DFT results

- tetragonal LaMnOSb (space group P4/nmm, #129), at T = 300 K: r²SCAN median free path ℓ of the phonons that carry heat 35 nm, median group velocity of heat-carrying phonons 2.1 km s⁻¹, τ$_{median}$ of heat-conducting phonons 16 ps
- cubic Ba$_2$LuO$_6$Sb (space group Fm$\bar{3}$m, #225), at T = 600 K: r²SCAN median free path ℓ of the phonons that carry heat 5.4 nm, median group velocity of heat-carrying phonons 2.8 km s⁻¹, τ$_{median}$ of heat-conducting phonons 2.7 ps
- Ca2MoO4 (space group Pbca), at 300 K: r2SCAN+U median free path ℓ of the phonons that carry heat 29 nm, median group velocity of heat-carrying phonons 3.3 km s⁻¹, τ$_{median}$ of heat-conducting phonons 7.6 ps
- trigonal F$_6$GeZn (space group P$\bar{3}$1c, #163), at T = 600 K: r²SCAN median free path ℓ of the phonons that carry heat 9.8 nm, median group velocity of heat-carrying phonons 2.5 km s⁻¹, τ$_{median}$ of heat-conducting phonons 3.3 ps
- AgIn5S8 (space group P-42m), at 600 K: r2SCAN+rVV10 median free path ℓ of the phonons that carry heat 8.8 nm, median group velocity of heat-carrying phonons 1.6 km s⁻¹, τ$_{median}$ of heat-conducting phonons 4.9 ps
- monoclinic CClLaN$_2$ (space group P2$_1$/m, #11), at T = 600 K: r²SCAN median free path ℓ of the phonons that carry heat 8.1 nm, median group velocity of heat-carrying phonons 2.7 km s⁻¹, τ$_{median}$ of heat-conducting phonons 2.9 ps
- KNaSi2O5 (space group P21/c), at 300 K: r²SCAN median free path ℓ of the phonons that carry heat 9.6 nm, median group velocity of heat-carrying phonons 2.7 km s⁻¹, τ$_{median}$ of heat-conducting phonons 4.1 ps
- MgZnGe2O6 (space group C2/c), at 600 K: r²SCAN median free path ℓ of the phonons that carry heat 18 nm, median group velocity of heat-carrying phonons 3.4 km s⁻¹, τ$_{median}$ of heat-conducting phonons 3.9 ps
- monoclinic B$_2$Er$_2$Na$_2$O$_{10}$Te (space group P2$_1$/c, #14), at T = 600 K: r²SCAN median free path ℓ of the phonons that carry heat 15 nm, median group velocity of heat-carrying phonons 2.7 km s⁻¹, τ$_{median}$ of heat-conducting phonons 4.2 ps
- Al2GeS (space group I-42d), at 300 K: r²SCAN median free path ℓ of the phonons that carry heat 150 nm, median group velocity of heat-carrying phonons 3.1 km s⁻¹, τ$_{median}$ of heat-conducting phonons 47 ps
- orthorhombic Na$_2$O$_6$Si$_2$Zn (space group Fdd2, #43), at T = 300 K: r²SCAN median free path ℓ of the phonons that carry heat 21 nm, median group velocity of heat-carrying phonons 3.2 km s⁻¹, τ$_{median}$ of heat-conducting phonons 7.3 ps
- Ru2Al3 (space group I4/mmm), at 300 K: r²SCAN median free path ℓ of the phonons that carry heat 51 nm, median group velocity of heat-carrying phonons 3.8 km s⁻¹, τ$_{median}$ of heat-conducting phonons 11 ps
- orthorhombic Ba$_2$Fe$_2$O$_5$ (space group Imma, #74), at T = 300 K: r2SCAN+U median free path ℓ of the phonons that carry heat 8.2 nm, median group velocity of heat-carrying phonons 2.8 km s⁻¹, τ$_{median}$ of heat-conducting phonons 3.1 ps
- orthorhombic BaCuS$_3$Sc (space group Cmcm, #63), at T = 600 K: r²SCAN median free path ℓ of the phonons that carry heat 7.7 nm, median group velocity of heat-carrying phonons 2.7 km s⁻¹, τ$_{median}$ of heat-conducting phonons 3.8 ps
- monoclinic O$_8$S$_2$Si (space group C2/m, #12), at T = 300 K: r2SCAN+rVV10 median free path ℓ of the phonons that carry heat 12 nm, median group velocity of heat-carrying phonons 5.0 km s⁻¹, τ$_{median}$ of heat-conducting phonons 2.2 ps
- monoclinic EuPSe$_3$ (space group P2$_1$/c, #14), at T = 600 K: r2SCAN+rVV10 median free path ℓ of the phonons that carry heat 14 nm, median group velocity of heat-carrying phonons 1.8 km s⁻¹, τ$_{median}$ of heat-conducting phonons 7.1 ps